Simulation summary

At the r2SCAN level, RbClF (I4/mmm) shows a computed largest eigenvalue gap in the neighborhood of the Fermi level of 3.430 eV and a computed HOMO-LUMO energy gap ΔEHL of 3.430 eV.
At the r2SCAN level, Ta_Ru⁰ in MgTaRuIr (F4̄3m) (32-atom simulation cell, with respect to the elemental phases) shows a formation energy E_f of 2.64 eV.